{"formula": "In₅P₂As₂Sb", "sg": "Imm2", "xc": "HSE06", "calculated E_g (direct) [eV]": 0.488}
{"formula": "In3Ga2P3As2", "sg": "Imm2", "case": "+1% biaxial strain in the (001) plane", "xc": "MACE-MPA-0+D3(BJ) (machine-learned potential)", "strain energy [meV per atom]": 1.189, "mean in-plane stress (negative in compression) [GPa]": 0.755}
{"formula": "Mg₃GeN", "sg": "Pm3̄m", "xc": "r²SCAN", "atomic volume [Å³ per atom]": 15.2}
{"formula": "AuInGa₂", "sg": "P4/mmm", "xc": "HSE06", "remark": "without LO-TO splitting", "highest Γ-point phonon frequency [cm⁻¹]": 133}
{"formula": "Ba₃Cu₂Cd₂As₄", "sg": "P3̄m1", "xc": "GGA-PBEsol", "atomic volume [Å³ per atom]": 25.2}
{"formula": "SnHfSi₂O₈", "sg": "P2/m", "xc": "PET-OMAD-S (machine-learned potential)", "lowest Γ-point phonon frequency excluding acoustic modes (imaginary reported as negative) [cm⁻¹]": 111.2}
{"formula": "CaLu₂SbN", "sg": "P4/mmm", "xc": "r²SCAN+SOC", "atomic volume [Å³ per atom]": 20.8}
{"formula": "aluminium vanadate", "sg": "P2/c", "xc": "CHGNet 0.3.0 (machine-learned potential)", "lowest Γ-point phonon frequency excluding acoustic modes (imaginary reported as negative) [cm⁻¹]": 140.0}